Computed values

| compound | system | functional | remark | result |
|---|---|---|---|---|
| Al at the coherent interface of Rh(111) with Ru(0001) | one solute atom per 0.75 nm², matched at 1:1 surface cells, rotated by 0°, Ru strained by -0.6% and -0.6% | r2SCAN | not checked against measurements; an idealized interface, with no sites tried inside the Ru; the host has moments that may be an artifact; the conductor would break within itself first | surface segregation energy, substitutional solute in bulk Rh to the Rh fracture surface, negative if bound -0.28 eV |
| W at the Rh(111)/N-terminated wurtzite AlN(0001̄) coincidence interface | areal solute density 1/0.75 nm⁻², commensurate 4:3 surface cells, θ = 30°, ε(AlN) = -0.1%, -0.1% | r2SCAN | not checked against measurements; an idealized interface, with no sites tried inside the AlN; includes a transfer of charge that parted faces wouldn't have | fracture-surface segregation energy of a solute from a substitutional site in bulk Rh to the AlN fracture surface, negative if bound -0.43 eV |